crystal; space group; functional; result
trigonal BaGeTeO₆; P3̄1c; r2SCAN meta-GGA; "stiffness matrix element C11 233 GPa; stiffness matrix element C12 99.6 GPa; stiffness matrix element C13 53.8 GPa; stiffness matrix element C33 133 GPa; stiffness matrix element C44 38.2 GPa; stiffness matrix element C15 18.6 GPa"
monoclinic La₆Au₂ON; P2₁/c; r2SCAN+rVV10; "stiffness matrix element C11 109 GPa; stiffness matrix element C12 58.1 GPa; stiffness matrix element C13 54.7 GPa; stiffness matrix element C22 111 GPa; stiffness matrix element C23 58.0 GPa; stiffness matrix element C33 107 GPa"
triclinic BiFeVO₅; P1̄; r2SCAN+U; "stiffness matrix element C24 4.5 GPa; stiffness matrix element C25 4.4 GPa; stiffness matrix element C26 4.3 GPa; stiffness matrix element C34 2.6 GPa; stiffness matrix element C35 -19.5 GPa; stiffness matrix element C36 11.1 GPa"
triclinic C₁₄H₉ClN₂O₂S; P1̄; r2SCAN+rVV10; "stiffness matrix element C44 6.4 GPa; stiffness matrix element C55 11.6 GPa; stiffness matrix element C66 3.7 GPa; stiffness matrix element C14 -1.6 GPa; stiffness matrix element C15 -0.2 GPa; stiffness matrix element C16 1.4 GPa"
alpha-zinc pyrovanadate; -; r2SCAN meta-GGA; "stiffness matrix element C44 45.6 GPa; stiffness matrix element C55 35.6 GPa; stiffness matrix element C66 25.2 GPa; stiffness matrix element C15 -7.5 GPa; stiffness matrix element C25 -7.4 GPa; stiffness matrix element C35 -20.5 GPa"
orthorhombic BaCoGa₂; Cmcm; r2SCAN meta-GGA; "stiffness matrix element C44 19.6 GPa; stiffness matrix element C55 39.0 GPa; stiffness matrix element C66 16.7 GPa"
monoclinic Ca₂InRuO₆; C2/m; r2SCAN meta-GGA; stiffness matrix element C46 -11.0 GPa
orthorhombic Pt₂Ge₃; Pnma; r2SCAN meta-GGA; "stiffness matrix element C11 229 GPa; stiffness matrix element C12 103 GPa; stiffness matrix element C13 103 GPa; stiffness matrix element C22 147 GPa; stiffness matrix element C23 104 GPa; stiffness matrix element C33 257 GPa"